Calculated properties

At the DFT-r2SCAN level, LaMnPt2 [R-3m] shows an elastic constant (C11) of 177 GPa, an elastic constant (C12) of 72.4 GPa, an elastic constant (C13) of 79.0 GPa, an elastic constant (C33) of 131 GPa, an elastic constant (C44) of 33.7 GPa and an elastic constant (C14) of 0.8 GPa.
At the DFT-r2SCAN level, SnScAgSeS2 [No. 63] shows an elastic constant (C11) of 86.5 GPa, an elastic constant (C12) of 20.9 GPa, an elastic constant (C13) of 30.5 GPa, an elastic constant (C22) of 41.6 GPa, an elastic constant (C23) of 27.6 GPa and an elastic constant (C33) of 159 GPa.
At the DFT-r2SCAN level, delta-zirconium(II) hydride (remark: elastically unstable) shows an elastic constant (C11) of 101 GPa, an elastic constant (C12) of 159 GPa and an elastic constant (C44) of -35.2 GPa.
At the r²SCAN+rVV10 level, AlIn2F5 [No. 15] shows an elastic constant (C46) of -8.6 GPa.
According to DFT-r2SCAN, Hf2MgNa2S6 [No. 12] has an elastic constant (C46) of 4.3 GPa.
According to r²SCAN+rVV10, InMnBa2S5 [No. 36] has an elastic constant (C11) of 88.4 GPa, an elastic constant (C12) of 44.4 GPa, an elastic constant (C13) of 36.5 GPa, an elastic constant (C22) of 54.5 GPa, an elastic constant (C23) of 37.7 GPa and an elastic constant (C33) of 50.0 GPa.
According to DFT-r2SCAN, CuIrScY [No. 216] has an elastic constant (C11) of 165 GPa, an elastic constant (C12) of 95.2 GPa and an elastic constant (C44) of 39.9 GPa.
At the DFT-r2SCAN level, La3SbO7 [Cmcm] shows an elastic constant (C44) of 57.9 GPa, an elastic constant (C55) of 87.6 GPa and an elastic constant (C66) of 70.6 GPa.
According to r²SCAN+rVV10, BaYAuTeSe2 [Cmcm] (remark: elastically unstable) has an elastic constant (C11) of 105 GPa, an elastic constant (C12) of 36.2 GPa, an elastic constant (C13) of 15.9 GPa, an elastic constant (C22) of 63.3 GPa, an elastic constant (C23) of 22.5 GPa and an elastic constant (C33) of 81.7 GPa.
At the DFT-r2SCAN level, Sc6As3PS2 [C2/m] shows an elastic constant (C11) of 211 GPa, an elastic constant (C12) of 38.5 GPa, an elastic constant (C13) of 40.2 GPa, an elastic constant (C22) of 183 GPa, an elastic constant (C23) of 71.1 GPa and an elastic constant (C33) of 179 GPa.
According to DFT-r2SCAN, Sc2Cu4Ga3Al [P-4m2] has an elastic constant (C11) of 120 GPa, an elastic constant (C12) of 96.9 GPa, an elastic constant (C13) of 106 GPa, an elastic constant (C33) of 141 GPa, an elastic constant (C44) of 44.1 GPa and an elastic constant (C66) of 53.8 GPa.
At the r²SCAN+rVV10 level, C12H8N2NaO8P [P-1] shows an elastic constant (C45) of -0.9 GPa, an elastic constant (C46) of 0.4 GPa and an elastic constant (C56) of 0.4 GPa.
At the DFT-r2SCAN level, indium orthoniobate (InNbO4) [No. 13] shows an elastic constant (C46) of -15.7 GPa.
At the DFT-r2SCAN level, PdMg4Ba [No. 51] shows an elastic constant (C44) of 23.5 GPa, an elastic constant (C55) of 16.3 GPa and an elastic constant (C66) of 27.9 GPa.
According to DFT-r2SCAN, In2Ba3Ge2 [No. 71] has an elastic constant (C11) of 80.1 GPa, an elastic constant (C12) of 14.7 GPa, an elastic constant (C13) of 17.9 GPa, an elastic constant (C22) of 56.8 GPa, an elastic constant (C23) of 21.2 GPa and an elastic constant (C33) of 66.9 GPa.
At the r²SCAN+rVV10 level, C14H8N6Ni2 [C2/c] shows an elastic constant (C46) of -7.1 GPa.